Computed values

According to optPBE-vdW, CrBrI<sub>2</sub> (Ama2) (remark: not the ground state) has a calculated band gap of 0.92 eV. At the r2SCAN+rVV10 level, TiMoReSe<sub>6</sub> (Cm) shows a mean distance from the Se site to its 3 nearest neighbours of 2.529 Å. At the DFT-PBEsol level, HgAsP (R3m) shows a volume of 23.7 Å³ per atom. According to r2SCAN+rVV10, Mn2GeCl6 (C2/m) (remark: doubtful) has an electron effective mass of 1.66 electron masses. At the PET-OMat-S (machine-learned potential) level, LaY3As4 (Cmmm) shows a formation energy of -1.54 eV per atom. At the DFT-PBEsol level, FeNi<sub>4</sub>Zn<sub>2</sub>Sn (P4/mmm) (remark: not the ground state) shows a shear modulus (Hill average) of 36.53 GPa, a Young's modulus (Hill average) of 102.2 GPa, an elastic constant C11 of 261.4 GPa, an elastic constant C12 of 79.96 GPa, an elastic constant C13 of 167.0 GPa and an elastic constant C33 of 176.7 GPa. According to SOGGA, NiAgCu<sub>2</sub> (P2/m) (+1% biaxial strain in the (100) plane) has a volume of 12.5 Å³ per atom. According to DFT-PBEsol, MnPdP (P-62m) (spins up-up-down) has a magnetic moment of 0.31 μB per atom.